Computed values

Q: What does RPBE give for (11-27)[1-100] symmetric tilt grain boundary in hcp Zr (remark: the same calculation in r2SCAN missed its lab check; may depend on the cell's size; the boundary is a wide layer)?
A: The σGB (grain boundary energy) is 0.678 J m-2.

Task: estimate the HSE06 hybrid DFT result for Zr2PdSb3 (P-4m2) (r2SCAN structure).
Answer: ρ₀λ product along a (constant mean free path approximation) 14.8 ×10⁻¹⁶ Ω m², ρλ along the c axis at constant λ 83.2 ×10⁻¹⁶ Ω m² and product of bulk resistivity and electron mean free path ρ0λ (constant λ, conductivity averaged over directions) 20.4 ×10⁻¹⁶ Ω m²

Q: What does optB88-vdW//rev-vdW-DF2 give for the reaction Ru(C2H5)Cp(CO)2* + O* → Ru(CH3CH)Cp(CO)2* + OH* on Ru(0001) (remark: the same calculation in rev-vdW-DF2 missed its lab check)?
A: The barrier height from the separately adsorbed reactants is 1.37 eV.

Q: What does r2SCAN+rVV10 give for an m-ZrO2 (001) slab in vacuum (P21/c, 6 cation layers) (uncapped, lattice free to relax in plane, pre-relaxation areas) (remark: not checked against measurements; the film left that phase as it relaxed, and what it became depends on the search)?
A: The layer-resolved ECoN averaged over both slab faces, cation layer 1 from the surface is 5.0, the layer-resolved ECoN averaged over both slab faces, cation layer 2 from the surface is 6.2 and the layer-resolved ECoN averaged over both slab faces, cation layer 3 from the surface is 6.5.